DFT results

CaLaRh₂Al (Imm2) / r²SCAN / ρλ along the worst axis 33.0 ×10⁻¹⁶ Ω m²
Ti₃TaSn₂ (Cmmm) / r²SCAN / modulus of rigidity 56.5 GPa / Young's modulus (Y) 148 GPa / Poisson ratio 0.31 / density 8.50 g/cm^3 / incompressibility K 129 GPa / universal elastic anisotropy index 1.1
BiHg₄Se₂Cl₅ (P2₁/c) / r2SCAN+rVV10 / formation energy from the elements -0.77 eV atom⁻¹
Y4Cu5As8 (Amm2) / r²SCAN / electron occupation of the 4d subshell per yttrium atom 2.1 / electron occupation of the 3d subshell per copper atom 9.7 / mean energy of the filled copper 3d states measured from the Fermi level -3.37 eV / electron occupation of the 4s subshell per arsenic atom 1.6 / mean energy of the filled arsenic 4s states measured from the Fermi level -11.39 eV / electron occupation of the 4p subshell per arsenic atom 3.8
NaY(CO₃)₂ (sodium yttrium double carbonate) (C2/c) / r2SCAN shifted to the HSE06 gap / long-wavelength index of refraction 1.62 / high-frequency relative permittivity 2.64 / refractive index at 589 nm 1.64 / zero-frequency electronic birefringence Δn(0) 0.184 / birefringence at 589 nm 0.193 / Abbe no. 60
K₃ScTe₃ (C2/m) / r2SCAN+rVV10 / energy above the hull (EAH) 38 meV per atom / cohesive energy 3.40 eV atom⁻¹ / density 3.16 g/cm^3 / formation enthalpy with spin-orbit coupling -1.321 eV atom⁻¹
NaIn₂AcBr₆ (R3) / r2SCAN+rVV10 shifted to the HSE06 gap / direct absorption edge (α = 1 μm⁻¹) 4.21 eV / calculated offset of the absorption onset above the band gap 0.06 eV / direct absorption edge (α = 10 μm⁻¹) 4.30 eV / 589 nm absorption coefficient due to k-conserving transitions 0.00 per μm / limiting efficiency of a 0.5-micrometre-thick solar cell based on the direct absorption spectrum 0.0 %
KZnRuCl₆ (P312) / r2SCAN+rVV10 shifted to the HSE06 gap / long-wavelength index of refraction 1.87 / high-frequency relative permittivity 3.49 / refractive index at 589 nm 2.16 / zero-frequency electronic birefringence Δn(0) 0.084 / birefringence at 589 nm 0.402 / direct absorption edge (α = 1 μm⁻¹) 2.07 eV